the reaction CH2OH* → HCHO* + H* on Ru(0001) was studied in optB88-vdW//rev-vdW-DF2 (remark: the same calculation in rev-vdW-DF2 missed its lab check), where its activation energy from the adsorbed reactant equals 0.75 eV.
Within optB88-vdW//rev-vdW-DF2, the bond-breaking step MoO2Br2* → MoO2Br* + bromine adatom on molybdenum (110) with a preadsorbed NH density of 7.1 nm⁻² (supercell area of 1.12 nm²) (remark: the same calculation in rev-vdW-DF2 missed its lab check on clean surfaces' barriers; the layer rearranges into a higher form than its reference, and a lower one may exist; the layer has a lower arrangement that the search missed; the search may have missed a lower arrangement of the layer) is found to have an activation energy from the adsorbed reactant of 0.62 eV.